First-principles data

optB88-vdW on rev-vdW-DF2 geometries run on bare TiN(100), ordered monolayer of the phosphonic acid C11H26NO3P (R-PO(OH)2 → RPO3H* + ½ H2, R = 11-aminoundecyl) (remark: not checked against measurements; a small difference, which magnifies errors) finished: reaction energy per added molecule (on going from 3.20 to 3.74 per nm², negative if favourable) = -5.2 eV, reaction energy per added molecule (on going from 3.74 to 4.48 per nm², negative if favourable) = -5.0 eV
optB88-vdW on rev-vdW-DF2 geometries run on bare Ir(111) substrate, ordered monolayer of the carboxylic acid C3H6O2 (R-COOH → RCOO* + ½ H2, R = ethyl) (remark: not checked against measurements; a thicker slab probably binds a little more strongly; a small difference, which magnifies errors) finished: reaction energy per added molecule (on going from 3.93 to 4.49 per nm², negative if favourable) = -1.7 eV, reaction energy per added molecule (on going from 4.49 to 5.24 per nm², negative if favourable) = -0.9 eV
rev-vdW-DF2 run on bare tetragonal SrTiO3(001), TiO2-ended, ordered monolayer of the amine C12H27N (R-NH2 → RNH2*, R = dodecyl) (remark: not checked against measurements; a small difference, which magnifies errors) finished: reaction energy per added molecule (on going from 3.30 to 4.95 per nm², negative if favourable) = -1.7 eV
r2SCAN+rVV10 on rev-vdW-DF2 geometries run on (001) face of bare monoclinic ZrO₂, ordered monolayer of the carboxylic acid C19H38O2 (R-COOH → RCOO* + H*, R = octadecyl, H* on a surface anion) (remark: not checked against measurements; the surface may rebuild to a lower form; a small difference, which magnifies errors; at one density or more, includes a rearrangement of the surface) finished: reaction energy per added molecule (on going from 2.48 to 3.73 per nm², negative if favourable) = -3.9 eV
r2SCAN+rVV10 on rev-vdW-DF2 geometries run on bare Al(111) substrate, ordered monolayer of the carboxylic acid C13H10O2 (R-COOH → RCOO* + ½ H2, R = biphenyl-4-yl) (remark: not checked against measurements; a thicker slab binds a little more weakly; a small difference, which magnifies errors) finished: reaction energy per added molecule (on going from 3.63 to 4.15 per nm², negative if favourable) = -2.5 eV, reaction energy per added molecule (on going from 4.15 to 4.84 per nm², negative if favourable) = -3.0 eV
BEEF-vdW on rev-vdW-DF2 geometries run on bare MgO(100), ordered monolayer of the alcohol C10H5F17O (R-OH → RO* + H*, R = 1H,1H,2H,2H-perfluorodecyl, H* on a surface anion) (remark: not checked against measurements; a small difference, which magnifies errors; at one density or more, protons moved, so the layer isn't quite the equation's product) finished: reaction energy per added molecule (on going from 2.84 to 3.25 per nm², negative if favourable) = -2.6 eV, reaction energy per added molecule (on going from 3.25 to 3.79 per nm², negative if favourable) = -1.2 eV
BEEF-vdW on rev-vdW-DF2 geometries run on unmodified GaN (10-10) surface, ordered monolayer of the carboxylic acid C9H18O2 (R-COOH → RCOO* + H*, R = octyl, H* on a surface anion) (remark: not checked against measurements; a small difference, which magnifies errors) finished: reaction energy per added molecule (on going from 2.43 to 3.04 per nm², negative if favourable) = -4.1 eV, reaction energy per added molecule (on going from 3.04 to 4.06 per nm², negative if favourable) = -2.4 eV
optB88-vdW on rev-vdW-DF2 geometries run on bare Pd(111) substrate, ordered monolayer of the amine C4H11N (R-NH2 → RNH2*, R = butyl) (remark: not checked against measurements; r2SCAN+rVV10's magnetism here may be an artefact; a small difference, which magnifies errors) finished: reaction energy per added molecule (on going from 3.81 to 4.36 per nm², negative if favourable) = -0.7 eV, reaction energy per added molecule (on going from 4.36 to 5.09 per nm², negative if favourable) = -0.9 eV
rev-vdW-DF2 run on bare Rh(111) substrate, ordered monolayer of the carboxylic acid C3H6O2 (R-COOH → RCOO* + ½ H2, R = ethyl) (remark: not checked against measurements; a small difference, which magnifies errors) finished: reaction energy per added molecule (on going from 4.02 to 4.60 per nm², negative if favourable) = -1.1 eV, reaction energy per added molecule (on going from 4.60 to 5.36 per nm², negative if favourable) = -0.8 eV
BEEF-vdW on rev-vdW-DF2 geometries run on unmodified NiAl (110) surface, ordered monolayer of the amine C4H11N (R-NH2 → RNH2*, R = butyl) (remark: not checked against measurements; a small difference, which magnifies errors) finished: reaction energy per added molecule (on going from 3.46 to 4.33 per nm², negative if favourable) = -0.4 eV
r2SCAN+rVV10 on rev-vdW-DF2 geometries run on bare rutile GeO2(110), ordered monolayer of the thiol C6H6S (R-SH → RS* + H*, R = phenyl, H* on a surface anion) (remark: not checked against measurements; sensitive to the slab's thickness; a small difference, which magnifies errors; at one density or more, not every molecule is bonded to the surface; at one density or more, protons moved, so the layer isn't quite the equation's product) finished: reaction energy per added molecule (on going from 3.74 to 4.20 per nm², negative if favourable) = -1.1 eV
r2SCAN+rVV10 on rev-vdW-DF2 geometries run on unmodified RuAl (110) surface, ordered monolayer of the phosphonic acid C12H11O3P (R-PO(OH)2 → RPO3H* + ½ H2, R = biphenyl-4-yl) (remark: not checked against measurements; r2SCAN+rVV10's magnetism here may be an artefact; a small difference, which magnifies errors) finished: reaction energy per added molecule (on going from 3.19 to 3.99 per nm², negative if favourable) = -2.6 eV
optB88-vdW on rev-vdW-DF2 geometries run on rutile SnO₂, clean (110) surface, ordered monolayer of the thiol C10H5F17S (R-SH → RS* + H*, R = 1H,1H,2H,2H-perfluorodecyl, H* on a surface anion) (remark: not checked against measurements; sensitive to the slab's thickness; a small difference, which magnifies errors) finished: reaction energy per added molecule (on going from 1.86 to 2.33 per nm², negative if favourable) = -2.7 eV, reaction energy per added molecule (on going from 2.33 to 3.11 per nm², negative if favourable) = -2.6 eV
optB88-vdW on rev-vdW-DF2 geometries run on bare α-Al2O3(1-102), ordered monolayer of the carboxylic acid C11H5F17O2 (R-COOH → RCOO* + H*, R = 1H,1H,2H,2H-perfluorodecyl, H* on a surface anion) (remark: not checked against measurements; a small difference, which magnifies errors) finished: reaction energy per added molecule (on going from 2.05 to 2.74 per nm², negative if favourable) = -4.2 eV, reaction energy per added molecule (on going from 2.74 to 3.08 per nm², negative if favourable) = -4.1 eV
optB88-vdW on rev-vdW-DF2 geometries run on bare Ni(111), ordered monolayer of the phosphonic acid C6H7O3P (R-PO(OH)2 → RPO3* + H2, R = phenyl) (remark: not checked against measurements; a small difference, which magnifies errors) finished: reaction energy per added molecule (on going from 3.21 to 3.85 per nm², negative if favourable) = -2.1 eV, reaction energy per added molecule (on going from 3.85 to 4.81 per nm², negative if favourable) = -1.3 eV
rev-vdW-DF2 run on unmodified RuO₂ (110) surface, ordered monolayer of the amine C12H27N (R-NH2 → RNH2*, R = dodecyl) (remark: not checked against measurements; r2SCAN+rVV10's magnetism here may be an artefact; a small difference, which magnifies errors; at one density or more, not every molecule is bonded to the surface; at one density or more, without spin, though the layer may be magnetic) finished: reaction energy per added molecule (on going from 3.40 to 5.10 per nm², negative if favourable) = -1.2 eV
BEEF-vdW on rev-vdW-DF2 geometries run on bare Nb(110), ordered monolayer of the carboxylic acid C7H6O2 (R-COOH → RCOO* + ½ H2, R = phenyl) (remark: not checked against measurements; a small difference, which magnifies errors; at one density or more, a carboxylate has bent over, and binds through its carbon too) finished: reaction energy per added molecule (on going from 3.72 to 4.34 per nm², negative if favourable) = -3.0 eV, reaction energy per added molecule (on going from 4.34 to 5.21 per nm², negative if favourable) = 1.0 eV
optB88-vdW on rev-vdW-DF2 geometries run on bare Cu(110), ordered monolayer of the carboxylic acid C9H18O2 (R-COOH → RCOO* + ½ H2, R = octyl) (remark: not checked against measurements; a thicker slab binds a little more weakly; a small difference, which magnifies errors) finished: reaction energy per added molecule (on going from 3.72 to 4.46 per nm², negative if favourable) = -2.2 eV, reaction energy per added molecule (on going from 4.46 to 5.58 per nm², negative if favourable) = -2.0 eV
rev-vdW-DF2 run on uncoated beta-Ga₂O₃(010), ordered monolayer of the carboxylic acid C19H38O2 (R-COOH → RCOO* + H*, R = octadecyl, H* on a surface anion) (remark: not checked against measurements; the uncoated surface has a lower, rebuilt form; a small difference, which magnifies errors) finished: reaction energy per added molecule (on going from 1.46 to 2.91 per nm², negative if favourable) = -3.5 eV, reaction energy per added molecule (on going from 2.91 to 4.37 per nm², negative if favourable) = -3.5 eV
BEEF-vdW on rev-vdW-DF2 geometries run on bare Co(0001), ordered monolayer of the amine C10H6F17N (R-NH2 → RNH2*, R = 1H,1H,2H,2H-perfluorodecyl) (remark: not checked against measurements; a small difference, which magnifies errors) finished: reaction energy per added molecule (on going from 2.72 to 3.17 per nm², negative if favourable) = -0.9 eV, reaction energy per added molecule (on going from 3.17 to 3.81 per nm², negative if favourable) = -1.5 eV
r2SCAN+rVV10 on rev-vdW-DF2 geometries run on bare Ta(110), ordered monolayer of the sulfonic acid C6H6O3S (R-SO3H → RSO3* + ½ H2, R = phenyl) (remark: not checked against measurements; a small difference, which magnifies errors; at one density or more, a ring has leant over, and binds through its carbons) finished: reaction energy per added molecule (on going from 3.72 to 4.35 per nm², negative if favourable) = 2.3 eV
r2SCAN+rVV10 on rev-vdW-DF2 geometries run on rutile TiO₂, clean (110) surface, ordered monolayer of the phosphonic acid C7H9O3P (R-PO(OH)2 → RPO3H* + H*, R = benzyl, H* on a surface anion) (remark: not checked against measurements; sensitive to the slab's thickness; a small difference, which magnifies errors; at one density or more, protons moved, so the layer isn't quite the equation's product) finished: reaction energy per added molecule (on going from 2.61 to 3.49 per nm², negative if favourable) = -2.2 eV
BEEF-vdW on rev-vdW-DF2 geometries run on bare CoSi2(111), ending in a Si-Co-Si trilayer, ordered monolayer of the thiol C6H6S (R-SH → RS* + ½ H2, R = phenyl) (remark: not checked against measurements; a small difference, which magnifies errors) finished: reaction energy per added molecule (on going from 3.28 to 4.10 per nm², negative if favourable) = -0.5 eV
rev-vdW-DF2 run on bare W(110), ordered monolayer of the phosphonic acid C7H9O3P (R-PO(OH)2 → RPO3H* + ½ H2, R = benzyl) (remark: not checked against measurements; a small difference, which magnifies errors) finished: reaction energy per added molecule (on going from 3.54 to 4.04 per nm², negative if favourable) = -3.3 eV, reaction energy per added molecule (on going from 4.04 to 4.72 per nm², negative if favourable) = -2.4 eV
optB88-vdW on rev-vdW-DF2 geometries run on (001) face of bare monoclinic HfO₂, ordered monolayer of the phosphonic acid C11H23O3P (R-PO(OH)2 → RPO3H* + H*, R = undec-10-enyl, H* on a surface anion) (remark: not checked against measurements; the surface may rebuild to a lower form; a small difference, which magnifies errors; at one density or more, includes a rearrangement of the surface; at one density or more, protons moved, so the layer isn't quite the equation's product) finished: reaction energy per added molecule (on going from 2.53 to 3.79 per nm², negative if favourable) = -4.4 eV
rev-vdW-DF2 run on bare Cu2O(111), ordered monolayer of the sulfonic acid C6H6O3S (R-SO3H → RSO3* + H*, R = phenyl, H* on a surface anion) (remark: not checked against measurements; a non-stoichiometric surface may be more stable; a small difference, which magnifies errors; at one density or more, not every molecule is bonded to the surface; at one density or more, protons moved, so the layer isn't quite the equation's product; at one density or more, includes a rearrangement of the surface) finished: reaction energy per added molecule (on going from 3.23 to 4.84 per nm², negative if favourable) = -0.8 eV
rev-vdW-DF2 run on bare wurtzite ZnO(10-10), ordered monolayer of the sulfonic acid C8H18O3S (R-SO3H → RSO3* + H*, R = octyl, H* on a surface anion) (remark: not checked against measurements; a small difference, which magnifies errors) finished: reaction energy per added molecule (on going from 2.39 to 2.98 per nm², negative if favourable) = -3.8 eV, reaction energy per added molecule (on going from 2.98 to 3.98 per nm², negative if favourable) = -2.4 eV
optB88-vdW on rev-vdW-DF2 geometries run on bare AlN(10-10), ordered monolayer of the carboxylic acid C13H26O2 (R-COOH → RCOO* + H*, R = dodecyl, H* on a surface anion) (remark: not checked against measurements; a small difference, which magnifies errors) finished: reaction energy per added molecule (on going from 2.59 to 3.24 per nm², negative if favourable) = -6.3 eV, reaction energy per added molecule (on going from 3.24 to 4.32 per nm², negative if favourable) = -3.8 eV
BEEF-vdW on rev-vdW-DF2 geometries run on bare Pt(111), ordered monolayer of the phosphonic acid C11H25O4P (R-PO(OH)2 → RPO3H* + ½ H2, R = 11-hydroxyundecyl) (remark: not checked against measurements; a small difference, which magnifies errors) finished: reaction energy per added molecule (on going from 3.75 to 4.28 per nm², negative if favourable) = -1.3 eV
optB88-vdW on rev-vdW-DF2 geometries run on bare Ru(0001), ordered monolayer of the carboxylic acid C12H25NO2 (R-COOH → RCOO* + ½ H2, R = 11-aminoundecyl) (remark: not checked against measurements; a small difference, which magnifies errors) finished: reaction energy per added molecule (on going from 3.97 to 4.54 per nm², negative if favourable) = -2.8 eV, reaction energy per added molecule (on going from 4.54 to 5.29 per nm², negative if favourable) = -2.4 eV
optB88-vdW on rev-vdW-DF2 geometries run on bare La₂O₃(0001) in its hexagonal polymorph, ordered monolayer of the alcohol C4H10O (R-OH → RO* + H*, R = butyl, H* on a surface anion) (remark: not checked against measurements; a small difference, which magnifies errors; at one density or more, includes a rearrangement of the surface) finished: reaction energy per added molecule (on going from 2.99 to 3.74 per nm², negative if favourable) = -1.8 eV, reaction energy per added molecule (on going from 3.74 to 4.99 per nm², negative if favourable) = -1.5 eV
BEEF-vdW on rev-vdW-DF2 geometries run on bare Ag(111) substrate, ordered monolayer of the alkyne C14H26 (R-C≡CH → RCC* + ½ H2, R = dodecyl) (remark: not checked against measurements; a small difference, which magnifies errors) finished: reaction energy per added molecule (on going from 3.97 to 4.63 per nm², negative if favourable) = -0.6 eV, reaction energy per added molecule (on going from 4.63 to 5.56 per nm², negative if favourable) = -0.5 eV